Simulation summary

## Hf2S3Se (Pm), 2D sheet, 1 layer thick
rVV10 results
ionization potential (IP): 6.15 eV